monoclinic BaMgB₂O₅ (space group C2, #5) (-1% biaxial strain in the (100) plane) was studied in HSE06 hybrid DFT, where its computed Eg (direct) equals 6.455 eV, its energy difference ΔE with respect to the unstrained lattice equals 0.922 meV/atom and its mean in-plane stress (negative in compression) equals -1.122 GPa.

tetragonal CaMg₂NP (space group P4/mmm, #123) was studied in HSE06 hybrid DFT, where its computed VBM–CBM gap equals 0.91 eV.

Ga3AlSb2P2 (space group Cmm2) was studied in PET-OMAD-S (machine-learned potential), where its formation enthalpy equals -0.22 eV/atom.

orthorhombic HfZrTi₂Nb₂N₆ (space group Amm2, #38) was studied in SevenNet-l3i5 (machine-learned potential), where its Debye temperature ΘD from the average sound velocity equals 554.3 K.

Within HSE06 hybrid DFT, tetragonal Nb₄WCr (space group P4/mmm, #123) is found to have a formation enthalpy of 0.18 eV/atom.

Within HSE06 hybrid DFT, rhombohedral BaGeF₆ (space group R3̄, #148) (remark: doubtful) is found to have a harmonic average of the effective mass of holes over crystal directions of 4.392 m_0.

Within SCAN0, trigonal Hg₃Zn₅S₅Se₃ (space group P3m1, #156) is found to have a computed Eg (direct) of 1.505 eV.

trigonal CdHg₂S₃ (space group P3m1, #156) was studied in B3LYP, where its computed VBM–CBM gap equals 1.04 eV.

hexagonal Fe₃GaSn₂ (space group P6/mmm, #191) was studied in DFT-LDA (remark: doubtful: it includes the strain energy of another functional's geometry), where its formation enthalpy equals -0.09 eV/atom.

Within DFT-LDA, tetragonal Zr₂PdSb₃ (space group P4̄m2, #115) is found to have a mean atomic volume of 21.4 A^3/atom.

Within r²SCAN+D3(BJ), monoclinic SrV₂O₆ (space group C2/m, #12) (remark: doubtful) is found to have a CBM effective mass of 1.97 m_0.

Within r2SCAN meta-GGA, monoclinic Mg₃Nb₂O₈ (space group C2/m, #12) (-4.5% uniaxial strain along [001]) is found to have a frequency of the lowest Γ-point optical mode (negative values denote imaginary frequencies) of 124.2 1/cm.